Simulation summary

the gas-phase dissociative electron attachment e⁻ + HNEtMe → NHEt⁻ + CH3 (parent molecule: ethylmethylamine) was studied in B2GP-PLYP-D3(BJ)//ωB97X-D3(BJ) (remark: not checked against measurements), where its thermochemical threshold energy at 0 K equals 2.82 eV.
TiClI⁺ formation from gas-phase TiCl2I (e⁻ + TiCl2I → TiClI⁺ + Cl + 2e⁻) was studied in PBE0-D3(BJ)//ωB97X-D3(BJ) (remark: not checked against measurements), where its thermochemical threshold energy at 0 K equals 12.33 eV.
the gas-phase dissociative electron attachment e⁻ + AlCl(NHMe) → Al(NHMe) + Cl⁻ was studied in CCSD(T)//ωB97X-D3(BJ) (remark: not checked against measurements), where its thermochemical threshold energy at 0 K equals -0.22 eV.
the gas-phase dissociative electron attachment e⁻ + GeCl3(OEt) → GeCl2(OEt)⁻ + Cl was studied in PBE0-D3(BJ)//ωB97X-D3(BJ) (remark: not checked against measurements), where its thermochemical threshold energy at 0 K equals 0.42 eV.
the gas-phase EI fragmentation Mo(PF3) + e⁻ → [PF3]⁺ + Mo + 2e⁻ was studied in B2GP-PLYP-D3(BJ)//ωB97X-D3(BJ) (remark: not checked against measurements; a ground state's spin is unsure), where its thermochemical threshold energy at 0 K equals 11.52 eV.
the gas-phase dissociative ionization e⁻ + SnHMe → SnH⁺ + CH3 + 2 e⁻ was studied in CCSD(T)//ωB97X-D3(BJ) (remark: not checked against measurements), where its thermochemical threshold energy at 0 K equals 9.60 eV.
the appearance of Cl⁺ from gaseous GeCl2(OH)2 under electron impact (co-products: GeCl(OH)2 + 2 e⁻) was studied in ωB97M-V//ωB97X-D3(BJ) (remark: not checked against measurements), where its thermochemical threshold energy at 0 K equals 16.95 eV.
the gas-phase dissociative ionization e⁻ + ZnMe(OH) → ZnMe + OH⁺ + 2 e⁻ was studied in CCSD(T)//ωB97X-D3(BJ) (remark: not checked against measurements), where its thermochemical threshold energy at 0 K equals 17.43 eV.
the gas-phase dissociative ionization e⁻ + Hhfac → CF3C(OH)CHCO + CF3⁺ + 2 e⁻ (parent molecule: hexafluoroacetylacetone (enol)) was studied in B2GP-PLYP-D3(BJ)//ωB97X-D3(BJ) (remark: this method's mean absolute error is over its lab check's limit), where its thermochemical threshold energy at 0 K equals 12.71 eV.
the gas-phase ion-pair dissociation e⁻ + SiH2(OH2) → SiH(OH2)⁺ + H⁻ + e⁻ was studied in PBE0-D3(BJ)//ωB97X-D3(BJ) (remark: not checked against measurements), where its thermochemical threshold energy at 0 K equals 9.06 eV.
Within PBE0-D3(BJ)//ωB97X-D3(BJ), dissociative electron capture by gaseous RuHF3 to give RuF3 + H⁻ (remark: not checked against measurements; a ground state's spin is unsure) is found to have a thermochemical threshold energy at 0 K of 1.55 eV.
the gas-phase dissociative electron attachment e⁻ + tmeda → CH3NCH2CH2N(CH3)2 + CH3⁻ (parent molecule: tetramethylethylenediamine) was studied in B2GP-PLYP-D3(BJ)//ωB97X-D3(BJ) (remark: not checked against measurements), where its thermochemical threshold energy at 0 K equals 3.22 eV.
Within ωB97M-V//ωB97X-D3(BJ), the gas-phase dissociative ionization e⁻ + Nb(NtBu)H3 → Nb(NtBu)H2 + H⁺ + 2 e⁻ (remark: not checked against measurements) is found to have a thermochemical threshold energy at 0 K of 16.47 eV.
Within ωB97M-V//ωB97X-D3(BJ), the gas-phase dissociative ionization e⁻ + LiMe → Li⁺ + CH3 + 2 e⁻ (remark: not checked against measurements) is found to have a thermochemical threshold energy at 0 K of 7.48 eV.
the gas-phase dissociative electron attachment e⁻ + BCl2(OtBu) → BCl(OtBu) + Cl⁻ was studied in PBE0-D3(BJ)//ωB97X-D3(BJ) (remark: not checked against measurements), where its thermochemical threshold energy at 0 K equals 1.46 eV.
the gas-phase dissociative ionization e⁻ + NiF(OH) → Ni(OH)⁺ + F + 2 e⁻ was studied in PBE0-D3(BJ)//ωB97X-D3(BJ) (remark: not checked against measurements), where its thermochemical threshold energy at 0 K equals 13.37 eV.
Within CCSD(T)//ωB97X-D3(BJ), the gas-phase ion-pair formation e⁻ + Cu(PMe3) → Cu⁻ + PMe3⁺ + e⁻ (remark: not checked against measurements) is found to have a thermochemical threshold energy at 0 K of 7.56 eV.
the gas-phase ion-pair formation e⁻ + W(CO)4(SMe2) → W(CO)4⁻ + Me2S⁺ + e⁻ was studied in r2SCAN-D4//ωB97X-D3(BJ) (remark: not checked against measurements), where its thermochemical threshold energy at 0 K equals 7.99 eV.
the gas-phase DEA reaction e⁻ + SbI → Sb⁻ + I was studied in CCSD(T)//ωB97X-D3(BJ) (remark: not checked against measurements), where its thermochemical threshold energy at 0 K equals 0.92 eV.
dissociative electron attachment to gas-phase TaCl4I yielding TaCl4⁻ + I was studied in B2GP-PLYP-D3(BJ)//ωB97X-D3(BJ) (remark: not checked against measurements; includes a large, rough spin-orbit shift; a ground state's spin is unsure), where its thermochemical threshold energy at 0 K equals 0.66 eV.
the gas-phase ion-pair formation e⁻ + SbH2(NHMe) → SbH(NHMe)⁺ + H⁻ + e⁻ was studied in r2SCAN-D4//ωB97X-D3(BJ) (remark: not checked against measurements), where its thermochemical threshold energy at 0 K equals 8.90 eV.
the gas-phase ion-pair formation e⁻ + RhCp(CO)(py) → RhCp(py)⁻ (rearranged) + CO⁺ + e⁻ (py: pyridine) was studied in B2GP-PLYP-D3(BJ)//ωB97X-D3(BJ) (remark: not checked against measurements), where its thermochemical threshold energy at 0 K equals 15.11 eV.
Within CCSD(T)//ωB97X-D3(BJ), the gas-phase dissociative ionization e⁻ + Sn(O)Me2 → Sn(O)Me⁺ (rearranged) + CH3 + 2 e⁻ (remark: not checked against measurements) is found to have a thermochemical threshold energy at 0 K of 7.77 eV.
the gas-phase dissociative ionization e⁻ + MoO(Me-amd)2 → Mo(Me-amd)2 + O⁺ + 2 e⁻ (Me-amd: N,N'-dimethylacetamidinato) was studied in ωB97M-V//ωB97X-D3(BJ) (remark: not checked against measurements), where its thermochemical threshold energy at 0 K equals 20.74 eV.